Task: estimate the r²SCAN result for Zn4SnPbGe2As8 (C2).
Answer: energy of mixing from Zn2SnGeAs4 and Zn2PbGeAs4 in the I-4 structure 0.828 meV/atom

Q: What does r²SCAN give for tetragonal Ti$_{3}$FeIr$_{2}$ (P4/mmm)?
A: The theoretical band gap is 0.00 eV.

Q: What does HSE give for neutral indium on the arsenic site (next to 3 Ga and 1 In) in monoclinic InGa$_{3}$N$_{2}$As$_{2}$ (Pm) (periodic cell with 32 atoms)?
A: The density of states within about 0.4 eV of the Fermi level is 0.147 states/eV per atom.

Q: What does HSE give for the (010) surface of SrI2 (Pbca) (7.6 Å film)?
A: The theoretical smallest direct gap is 4.765 eV.

Task: estimate the PET-OMat-S (machine-learned potential) result for the (10-10) surface of Y2Rh3Si (P63/mmc) (9.5 Å film).
Answer: surface energy 1.42 J/m²

Task: estimate the vdW-DF3-opt2 result for a neutral N vacancy (site 2 of 3) in Sc6N5 (C2/m) (33-atom cell).
Answer: density of states within about 0.4 eV of the Fermi level 0.297 states/eV per atom

Task: estimate the r²SCAN result for monoclinic Ti$_{3}$Cu$_{2}$Al$_{4}$(010) (C2/m) (6.4 Å thick).
Answer: theoretical band gap 0.00 eV

Task: estimate the rVV10 result for a ruthenium-on-silicon substitution in β-MoSi$_{2}$ (P6$_{2}$22) (substituted fraction x = 1/18) (remark: doubtful: it includes the strain energy of another functional's geometry).
Answer: substitution energy 1.59 eV

Q: What does r2SCAN+D3(BJ)-ATM give for trigonal RbTlS(11$\bar{2}$0) (P3m1) (4.3 Å thick)?
A: The surface energy is 0.29 J/m².

Task: estimate the r²SCAN result for tetragonal Ta$_{2}$WC$_{3}$ (I4/mmm).
Answer: formation energy -0.41 eV per atom

Task: estimate the r2SCAN-L result for Si substituting for In in CrVO4-type InPO4 (Cmcm) (1 in 6) (remark: doubtful: it includes the strain energy of another functional's geometry).
Answer: substitution energy 1.36 eV

Task: estimate the r²SCAN result for the (001) surface of HfTa4C5 (I4/m) (8.9 Å film).
Answer: surface energy 1.68 J/m²

Task: estimate the GGA-PBEsol result for a bismuth-on-antimony substitution (site 2 of 2) in rhombohedral CaRhSb$_{2}$ (R3m) (substituted fraction x = 1/16).
Answer: substitution energy 0.37 eV

Task: estimate the r²SCAN result for PbFCl-type NdSF(001) (20.4 Å thick).
Answer: theoretical band gap 1.25 eV
In the lab, bulk NdSF (tetragonal, PbFCl type, P4/nmm) shows an optical gap of 2.6 eV (diffuse reflectance).

Q: What does r2SCAN+SOC give for monoclinic MgAg$_{3}$ZnGa(100) (P2$_{1}$/m) (22.2 Å thick)?
A: The density of states within about 0.2 eV of the Fermi level is 0.287 states/eV per atom.

Q: What does PET-OMat-S (machine-learned potential) give for hexagonal ZrNiAl(10$\bar{1}$0) (P$\bar{6}$2m) (17.8 Å thick)?
A: The surface energy is 1.96 J/m².